Formula	Space group	Case	Method	Volume per atom [Å^3/atom]
RuAs4	P2_1/c, monoclinic	-2% biaxial strain in the (100) plane	PET-MAD-S 1.6 (machine-learned potential)	18.5
Mg3B5C	Amm2	-1.2% biaxial strain in the (010) plane	GGA-PBE	9.0